Computed values

formula; case; functional; remark; result
amorphous SiO2 with 4.1 OH per nm²; "reaction O-H* + AlEt3 → O-AlEt2* + C2H6 (AlEt3 = triethylaluminium) at a full inhibitor layer of (dimethylamino)trimethylsilane (bound by SiMe3(NMe2) + H* → SiC3H9* + C2H7N; 2.8 per nm²), 1.45 nm² cell, gas at 10 Pa"; transition-state theory on optB88-vdW//r2SCAN+rVV10; "not checked against measurements; one patch of a glass that a learned potential made; the slab has a lower form; with estimated vibrations"; "Ea(from adsorbed state, 250 °C) in the Arrhenius rate law 1.65 eV; log k (base 10, k in s⁻¹) for the surface reaction from the adsorbed state at 250 °C -6.0; base-10 logarithm of the reverse rate coefficient in s⁻¹ at 250 °C -18.8; decadic logarithm of the reaction probability per incident molecule at 250 °C -16.2"
a-Ta2O5 (4.7 OH/nm²); "reaction O-H* + Ru(EtCp)2 → O-Ru(EtCp)* + EtCpH (Ru(EtCp)2 = bis(ethylcyclopentadienyl)ruthenium) at a full inhibitor layer of butanethiol (bound by BuSH + OH* → C4H9S* + H2O; 3.1 per nm²), 1.27 nm² cell, gas at 10 Pa"; transition-state theory on rev-vdW-DF2//r2SCAN+rVV10; "not checked against measurements; from a constrained structure, not a true saddle; one patch of a glass that a learned potential made; the slab has a lower form; with estimated vibrations"; "Ea(from adsorbed state, 250 °C) in the Arrhenius rate law 1.39 eV; log k (base 10, k in s⁻¹) for the surface reaction from the adsorbed state at 250 °C -1.3; decadic logarithm of the reaction probability per incident molecule at 250 °C -14.4"
β-Si3N4(0001) surface terminated with 6.0 OH nm⁻² and 6.0 NH nm⁻²; "reaction [C4H12NSi]* + Ru(tmm)(CO)3 → [C4H12NSi]Ru(tmm)(CO)2* + CO (Ru(tmm)(CO)3 = tricarbonyl(trimethylenemethane)ruthenium) at a full inhibitor layer of bis(dimethylamino)dimethylsilane (bound by SiMe2(NMe2)2 + H* → SiC4H12N* + C2H7N; 2.0 per nm²), 1.50 nm² cell, gas at 10 Pa"; transition-state theory on HSE06-D3(BJ)//r2SCAN+rVV10; "not checked against measurements; an unconfirmed saddle; the slab has a lower form; with estimated vibrations"; "Ea(from adsorbed state, 250 °C) in the Arrhenius rate law 1.94 eV; log k (base 10, k in s⁻¹) for the surface reaction from the adsorbed state at 250 °C -5.8; base-10 logarithm of the reverse rate coefficient in s⁻¹ at 250 °C 4.9; decadic logarithm of the reaction probability per incident molecule at 250 °C -20.0"
Cu native-oxide surrogate, Cu2O(100) with 5.6 bridging OH per square nanometer; "reaction Ru(EtCp)2 → C14H17Ru* + H* (by C-H scission, and then H2O leaves to the gas; Ru(EtCp)2 = bis(ethylcyclopentadienyl)ruthenium) at a full inhibitor layer of aniline (bound by aniline + OH* → C6H6N* + H2O; 4.2 per nm²), less one molecule per cell,, 1.43 nm² cell, gas at 10 Pa"; transition-state theory on HSE06-D3(BJ)//r2SCAN+rVV10; "not checked against measurements; an unconfirmed saddle; with estimated vibrations"; "Ea(from adsorbed state, 250 °C) in the Arrhenius rate law 1.31 eV; log k (base 10, k in s⁻¹) for the surface reaction from the adsorbed state at 250 °C -0.2; base-10 logarithm of the reverse rate coefficient in s⁻¹ at 250 °C 10.2; decadic logarithm of the reaction probability per incident molecule at 250 °C -15.3"
native oxide of molybdenum, modeled as amorphous MoO3 with 4.1 OH per nm²; "reaction O-H* + HfCl4 → O-HfCl3* + HCl at a full inhibitor layer of butanethiol (bound by BuSH + OH* → C4H9S* + H2O; 4.1 per nm²), less one molecule per cell,, 1.46 nm² cell, gas at 10 Pa"; transition-state theory on r2SCAN+rVV10; "not checked against measurements; from a constrained structure, not a true saddle; one patch of a glass that a learned potential made; the products lie above the transition state; with estimated vibrations"; "Ea(from adsorbed state, 250 °C) in the Arrhenius rate law 0.57 eV; log10 of the attempt frequency for reaction from the adsorbed state in s⁻¹ at 250 °C 13.1; log k (base 10, k in s⁻¹) for the surface reaction from the adsorbed state at 250 °C 7.6; decadic logarithm of the reaction probability per incident molecule at 250 °C -0.1"
clean W(110) surface; "reaction Ru(tmm)(CO)3 → Ru(tmm)(CO)2* + CO* (Ru(tmm)(CO)3 = tricarbonyl(trimethylenemethane)ruthenium) at a full inhibitor layer of 3-hexyne (bound by hexyne → C6H9* + ½ H2; 3.4 per nm²), 1.48 nm² cell, gas at 10 Pa"; transition-state theory on rev-vdW-DF2//r2SCAN+rVV10; "not checked against measurements; a higher saddle may lie on the way; with estimated vibrations"; "Ea(from adsorbed state, 250 °C) in the Arrhenius rate law 2.65 eV; log k (base 10, k in s⁻¹) for the surface reaction from the adsorbed state at 250 °C -15.1; base-10 logarithm of the reverse rate coefficient in s⁻¹ at 250 °C -9.8; decadic logarithm of the reaction probability per incident molecule at 250 °C -29.7"
clean Cu(111) surface; "reaction Hf(NMe2)4 → C8H23HfN4* + H* (by C-H scission; Hf(NMe2)4 = tetrakis(dimethylamido)hafnium) at a full inhibitor layer of pivalic acid (bound by tBuCOOH → C5H9O2* + ½ H2; 3.4 per nm²), less one molecule per cell,, 1.48 nm² cell, gas at 10 Pa"; transition-state theory on r2SCAN+rVV10; "not checked against measurements; the inhibitors move aside, over an unknown barrier; with estimated vibrations"; "Ea(from adsorbed state, 250 °C) in the Arrhenius rate law 1.54 eV; log10 of the attempt frequency for reaction from the adsorbed state in s⁻¹ at 250 °C 13.1; log k (base 10, k in s⁻¹) for the surface reaction from the adsorbed state at 250 °C -1.8; decadic logarithm of the reaction probability per incident molecule at 250 °C -7.5"
clean (100)-oriented TiN surface; "reaction [C4H7O]* + Ru(dmbd)(CO)3 → [C4H7O]Ru(dmbd)(CO)2* + CO (Ru(dmbd)(CO)3 = tricarbonyl(2,3-dimethylbutadiene)ruthenium) at a full inhibitor layer of butanal (bound by butanal → C4H7O* + ½ H2; 5.6 per nm²), 1.78 nm² cell, gas at 10 Pa"; transition-state theory on rev-vdW-DF2//r2SCAN+rVV10; "not checked against measurements; a spectator ligand has slipped on or left its metal; with estimated vibrations"; "Ea(from adsorbed state, 250 °C) in the Arrhenius rate law 3.31 eV; log k (base 10, k in s⁻¹) for the surface reaction from the adsorbed state at 250 °C -20.8; base-10 logarithm of the reverse rate coefficient in s⁻¹ at 250 °C 12.0; decadic logarithm of the reaction probability per incident molecule at 250 °C -34.8"